Computed values

Q: What does r²SCAN on r²SCAN+rVV10 geometries give for the adsorbed product of the step O-H* + O-ZrCl3* → (O)2ZrCl2* + HCl (earlier: ZrCl4 binds at O-H and loses Cl as HCl) on SiO2 (amorphous, 4.1 surface OH per nm²) (adsorbed at an areal density of 0.69/nm²) (remark: one small patch, and a learned potential made the glass; the surface is metastable, as it has a lower form; the product may have lower forms)?
A: The shift of the vacuum level by the adsorbate (relative to the adsorbate-free surface) is 0.05 eV.

Q: What does r²SCAN on r²SCAN+rVV10 geometries give for the adsorbed product of the step O-H* + Si2Cl6 → O-Si(SiCl3)Cl2* + HCl (SiCl3 = trichlorosilyl) on HfO2(-111) (monoclinic, hydroxylated, 2.3 terminal OH nm⁻² + 2.3 bridging OH nm⁻²) (adsorbed at an areal density of 0.76/nm²) (remark: the product may have lower forms)?
A: The shift of the vacuum level by the adsorbate (relative to the adsorbate-free surface) is 0.94 eV.

Task: estimate the r²SCAN on r²SCAN+rVV10 geometries result for the adsorbed product of the step O-H* + RuCp2 → O-Ru(C5H5)* + CpH on hydroxylated (0001) surface of α-Al2O3 with a bridging OH density of 15.3 nm⁻² (adsorbed at an areal density of 0.73/nm²) (remark: the product may have lower forms).
Answer: shift of the vacuum level by the adsorbate (relative to the adsorbate-free surface) 0.55 eV

Task: estimate the r²SCAN on r²SCAN+rVV10 geometries result for reacted Hf(NEtMe)4 (turned into C12H33HfN4 (with H from the slab, on O)) on Si(100)-(2×1) with every dimer capped by one OH and one H, the OH groups aligned on one side of the row (adsorbed at an areal density of 0.42/nm²) (remark: other products may be lower).
Answer: shift of the vacuum level by the adsorbate (relative to the adsorbate-free surface) -0.32 eV